Simulation summary

ScSBr in C2/m
functional: BEEF-vdW
heat of formation: -1.9 eV/atom

Mn2RuC6As6 in P-31m
functional: revTPSS
remark: doubtful: it includes the strain energy of another functional's geometry
heat of formation: 1.3 eV/atom

Zn2HgO3 in R-3m
functional: r²SCAN+D3(BJ)-ATM
heat of formation: -1.2 eV/atom

Al2Te2ClBr in Cm
functional: BLYP+D3
heat of formation: -1.2 eV/atom

zinc orthovanadate in P-1
functional: AM05
remark: doubtful: it includes the strain energy of another functional's geometry
heat of formation: -1.9 eV/atom

Zr2TiFe3 in R-3m
functional: DFT-PBEsol
heat of formation: -0.3 eV/atom

Cs2Pb2Br3Cl3 in Cm
functional: DFT-PBEsol
heat of formation: -1.5 eV/atom

TaZr2TiN4 in Pmm2
functional: mBEEF
remark: doubtful: it includes the strain energy of another functional's geometry
heat of formation: -1.6 eV/atom

CuYTe2 in I-42d
functional: DFT-r2SCAN
heat of formation: -0.8 eV/atom

Cs3Rb5Te4 in Pm
functional: PET-OMat-S+D3(BJ) (machine-learned potential)
heat of formation: -1.0 eV/atom

Ir2B3 in P6_3/mmc
functional: DFT (LDA)
heat of formation: -0.1 eV/atom

ZnCd3S2Se2 in R3m
functional: DFT-r2SCAN
heat of formation: -0.7 eV/atom